## CoNiSi4 (R-3m)
r²SCAN results
shear modulus: 88 GPa
Young's modulus: 228 GPa